We ran DFT-HSE06 on a neutral Zn vacancy defect (site 4 of 4) in Cd$_{2}$S$_{5}$SeZn$_{4}$ (space group Cm, #8) (36-atom cell) (remark: doubtful: the run may have ended in a false, metastable or unconverged electronic or spin state) and found that its theoretical widest gap near the Fermi level is 1.874 eV and its theoretical gap between filled and empty levels is 0.000 eV. We ran DFT-r2SCAN on Cr-site vanadium (site 1 of 2) in C$_{2}$CrMo (space group P$\bar{3}$m1, #164) (1 in 8) and found that its density of states within about 0.4 eV of the Fermi level is 0.501 states/eV per atom. When P-site S in AsPSe$_{2}$Y$_{4}$ (space group P2/m, #10) (1 in 4) is calculated with DFT-r2SCAN, the density of states within about 0.4 eV of the Fermi level is 0.325 states/eV per atom. When O-site Cl (2-fold site) in CuO$_{3}$Si (space group Pmma, #51) (1 in 18) is calculated with r²SCAN+rVV10 (remark: not the ground state), the net spin moment of the cell is 5 μB and the largest spin moment on one atom is 0.647 μB. We ran DFT-r2SCAN on Nb$_{3}$TaW$_{3}$ (space group Cmcm, #63) and found that its mean distance from Nb to its 14 nearest neighbours is 3.001 Å. We ran DFT-r2SCAN on N-site C (site 1 of 6) in B$_{5}$Ga$_{2}$N$_{6}$P (space group R3m, #160) (4.17% C) and found that its lattice constant a is 2.838 Å, its lattice constant c is 49.60 Å, its mean distance from the doped site to its 3 nearest neighbours is 1.675 Å and its change in volume per atom is -0.203 %. When Mo$_{2}$S$_{8}$TaV (space group Imm2, #44) is calculated with r²SCAN+D3(BJ), the lattice constant a is 3.217 Å, the lattice constant b is 24.51 Å and the lattice constant c is 5.562 Å. When Rh-site Ni in C15 LaRh$_{2}$ (1 in 16) is calculated with DFT-HSE06 (remark: doubtful: the average over energy may be far from the value at the Fermi level itself, and can even change the other way), the density of states within about 0.4 eV of the Fermi level is 0.398 states/eV per atom. We ran HSEsol on Cd substituting for Tl in KTlI2 (space group R-3m) (1 in 7) and found that its theoretical widest gap near the Fermi level is 1.744 eV, its theoretical gap between filled and empty levels is 0.960 eV, its net spin moment of the cell is 1 μB and its largest spin moment on one atom is 0.342 μB. When a neutral F vacancy defect in F$_{6}$NaPtRb (space group P312, #149) (27-atom cell) is calculated with DFT-HSE06, the theoretical widest gap near the Fermi level is 3.294 eV, the theoretical gap between filled and empty levels is 3.294 eV, the net spin moment of the cell is 1 μB and the largest spin moment on one atom is 0.658 μB. When a (010)-oriented surface of La$_{2}$PtSi$_{2}$ (space group C2/m, #12) (4.3 Å film) is calculated with DFT-r2SCAN, the theoretical band gap is 0.00 eV. We ran DFT (LDA) on a neutral P vacancy defect in PSnTe$_{2}$Y$_{4}$ (space group P2/m, #10) (32-atom cell, from the pure elements) (remark: doubtful: it includes the strain energy of another functional's geometry) and found that its formation energy is 4.26 eV.